* tantalum boride Ta5B6 (space group No. 65), V at infinite dilution: r²SCAN solution energy of V -1.19 eV, enthalpy of solution of V at saturation 0.24 eV, volume change per V solute atom -3.8 Å3